Calculated properties

r2SCAN-D4//ωB97X-D3(BJ) predicts that the gas-phase dissociative electron attachment e⁻ + IrCp(OH2) → IrCp⁻ + H2O (remark: not checked against measurements; a ground state's spin is unsure) has a thermochemical threshold Eth(0 K) of -0.27 eV.
r2SCAN-D4//ωB97X-D3(BJ) predicts that the gas-phase dissociative ionization e⁻ + C2H5F → CH3CHF + H⁺ + 2 e⁻ (parent molecule: fluoroethane) has a thermochemical threshold Eth(0 K) of 17.55 eV.
B2GP-PLYP-D3(BJ)//ωB97X-D3(BJ) gives electron ionization of gaseous Ru(C4H6)(CO) with neutral loss of Ru(C4H6) to leave CO⁺ and 2 free electrons (ligand: butadiene) (remark: not checked against measurements) a thermochemical threshold Eth(0 K) of 16.48 eV.
B2GP-PLYP-D3(BJ)//ωB97X-D3(BJ) gives the gas-phase ion-pair formation e⁻ + Me2C=CH2 → CH3C(CH2)2⁺ + H⁻ + e⁻ (parent molecule: isobutene) (remark: not checked against measurements) a thermochemical threshold Eth(0 K) of 10.95 eV.